Computed values

At the optB86b-vdW level, a 4-layer stack of BN in Ab Ca Ab Ba stacking (sites lettered from the bottom, anions in capitals) (remark: not checked against measurements) shows an avg. ESP at layer 2 atoms minus avg. ESP at layer 1 atoms (bottom-up numbering) of -112.6 mV, an avg. ESP at layer 3 atoms minus avg. ESP at layer 2 atoms (bottom-up numbering) of 138.4 mV and an avg. ESP at layer 4 atoms minus avg. ESP at layer 3 atoms (bottom-up numbering) of -19.0 mV.
According to LDA, 4-layer WS₂ with AbA CaC AcA CaC stacking (sites lettered from the bottom, anions in capitals) (remark: not checked against measurements) has an avg. ESP at layer 2 atoms minus avg. ESP at layer 1 atoms (bottom-up numbering) of 89.6 mV, an avg. ESP at layer 3 atoms minus avg. ESP at layer 2 atoms (bottom-up numbering) of -0.2 mV and an avg. ESP at layer 4 atoms minus avg. ESP at layer 3 atoms (bottom-up numbering) of -11.9 mV.
According to rev-vdW-DF2 with spin-orbit coupling, a 5-layer stack of MoS2 in AbA BcB CbC BcB CbC stacking (sites lettered from the bottom, anions in capitals) (remark: not checked against measurements) has an avg. ESP at layer 2 atoms minus avg. ESP at layer 1 atoms (bottom-up numbering) of -53.0 mV, an avg. ESP at layer 3 atoms minus avg. ESP at layer 2 atoms (bottom-up numbering) of -1.6 mV, an avg. ESP at layer 4 atoms minus avg. ESP at layer 3 atoms (bottom-up numbering) of -0.1 mV and an avg. ESP at layer 5 atoms minus avg. ESP at layer 4 atoms (bottom-up numbering) of -8.7 mV.
At the optB86b-vdW level, a 5-layer stack of WSe2 in AbA BcB CbC AcA CbC stacking (sites lettered from the bottom, anions in capitals) (remark: not checked against measurements) shows an avg. ESP at layer 2 atoms minus avg. ESP at layer 1 atoms (bottom-up numbering) of -40.3 mV, an avg. ESP at layer 3 atoms minus avg. ESP at layer 2 atoms (bottom-up numbering) of 0.0 mV, an avg. ESP at layer 4 atoms minus avg. ESP at layer 3 atoms (bottom-up numbering) of 48.6 mV and an avg. ESP at layer 5 atoms minus avg. ESP at layer 4 atoms (bottom-up numbering) of -57.2 mV.